Simulation summary

With DFT (r2SCAN), we obtain for O_i near the a-ZrO2/a-Al2O3 interface (depth 2.7 Å in a-Al2O3 from interface 1, q = +2: 1 Al and 1 O neighbours, q = -2: 2 Al and 1 Zr neighbours) (remark: one site in one model; not converged with the cell's size; its depth differs with its charge; the same calculation in HSE06 missed its lab check) a (0/-1) charge transition level above the a-ZrO2 VBM of 0.54 eV and a (-1/-2) charge transition level above the a-ZrO2 VBM of 1.03 eV.
With RPBE-D3//r2SCAN+rVV10, we obtain for HNMe2 adsorbed on GaAs(110), with one OH on each top Ga and one H on each top As (coverage 0.74 per nm², intact) (remark: not checked against measurements; the surface is metastable, as it has a lower form; at best metastable, as a reacted form is lower in r2SCAN+rVV10; a bond of the surface opens) a ΔE_ads (negative means binding) of -0.90 eV.
Calculations on hafnium-doped wurtzite ZnO (4.17% of the cation sites) with 4.17% compensating cation vacancies (zero stress, single Zn44Hf2O48 SQS, homogeneous polarization switching via the nonpolar h-BN-like phase) with DFT-LDA (remark: not checked against measurements) yield a ferroelectric switching energy barrier of 85.1 meV per formula unit, a ΔE(reversed − initial), same dopant site occupancy of 15.4 meV per formula unit and a half the switched polarization along c of 79.9 μC/cm2.
Calculations on [Cr(C2H8NO)(OH)(H2O)4]³⁺(aq) + C2H7NO(aq) ⇌ [Cr(C2H7NO)(C2H8NO)(OH)(H2O)2]³⁺(aq) + 2 H2O (ligand, in any protonation state: ethanolamine) with PBE0-D3(BJ)/SMD//B3LYP-D4 with no outer waters (remark: the same calculation in ωB97M-V/SMD missed its lab check; the method's mean absolute error on like measurements is 10.0 log units) yield a log K for binding at 25 °C of 9.4.
Calculations on the reaction Ru(chd)(CO)3* → Ru(chd)(CO)2* + CO* on Ru(10-15) precovered with 5.9 NH per nm² (1.69 nm² cell, chd: 1,3-cyclohexadiene) with rev-vdW-DF2 (remark: the layer rearranges into a higher form than its reference, and a lower one may exist; the search may have missed a lower arrangement of the layer) yield a Ru–C distance in the transition state, breaking bond of 2.89 Å, a magnitude of the TS imaginary frequency with the slab atoms held fixed of 37 cm^-1, a q_ads(TS), net Bader charge of -1.23 e and a zero-point energy contribution to the forward activation barrier of -0.04 eV.
With r2SCAN+rVV10, we obtain for the etch step (*N)2SnF2 + HF(g) + H2O(g) → (*N)SnF3···*NH + H2O(g) (HF adding across the Sn-N back bond, with H2O as the proton's relay; once the site has reacted with 1 HF; Sn in place of the reacting Si atom; the site also has a dative bond to *NH2) on β-Si3N4(0001) (NH2: 6.0 nm⁻², NH: 6.0 nm⁻²) (1.50 nm² surface cell) (remark: not checked against measurements; a proton is already shared or passed in the adsorbed state) an E(slab with both reactants co-adsorbed) − E(slab) − ΣE(isolated molecules) of -1.54 eV.
With r2SCAN+rVV10, we obtain for monoclinic P21/c HfO2 co-doped with Ba (6.25%) and W (6.25%) on the cation sublattice (cell and ions relaxed to zero stress, single Hf28Ba2W2O64 SQS cell) (remark: not checked against measurements) a short lattice constant of the pseudocubic cell of 5.166 Å, a pseudocubic lattice parameter bpc, with apc ≤ bpc ≤ cpc of 5.173 Å and a max(apc, bpc, cpc) of 5.387 Å.
Calculations on orthorhombic platinum silicide PtSi (Pnma) (MnP-type phase, lattice parameters b < a < c, shear deformation in the (010)[001] system with relaxation of the other stresses) with RPBE (remark: not checked against measurements; in r2SCAN the structure is unstable, or nearly so, even before it's strained; earlier instabilities weren't tested) yield a critical engineering shear strain at the stress peak of 15.8 %.
Calculations on the gallium-aluminum pair (GaSn–AlSn) in cassiterite (SnO2) (charge -1, spin 1/2, about Cs symmetry, nucleus: Sn with 6 O at 2.05 to 2.09 Å, 4.79 Å from the atom with the most spin, mean of 2 alike) with PBEsol on HSE06 geometries yield a Voronoi spin population of the atom of 0.000 electrons.
Calculations on the transfer of one hydrogen atom from CH3CH2I* to the surface, leaving CH3CHI*, on Mo(110) initially covered with 2.3 EtCp groups/nm² (surface cell area 1.75 nm²) with harmonic transition-state theory on rev-vdW-DF2 (remark: this method missed its lab check on clean surfaces' barriers; any barrier to entering the layer is left out; may be too fast, as any rise to the separated fragments isn't counted; a reactant or product has no intact minimum; further bonds break past the saddle) yield a log10 of the reactive uptake coefficient at 300 °C, excluding site blocking by the layer of -5.5.
With a collision-limit estimate on PBE0-D3(BJ), we obtain for the gas-phase reaction InMe2(SiH3) → InMe(SiH3) + Me (remark: not checked against measurements) an upper limit of log10 k∞ (k∞ in s⁻¹) at 200 °C of -9.9, an upper limit of log10 k∞ (k∞ in s⁻¹) at 300 °C of -5.0 and an upper limit of log10 k∞ (k∞ in s⁻¹) at 400 °C of -1.6.
Calculations on the reaction CCHCHCHC* → CCHCHCC* + H* on Cu(111) with harmonic transition-state theory on r2SCAN+rVV10//rev-vdW-DF2 (remark: the same calculation in rev-vdW-DF2 missed its lab check on barriers; a much lower path may exist) yield a log10 kb (s⁻¹ per site, unit coverages) at 300 °C of 2.6.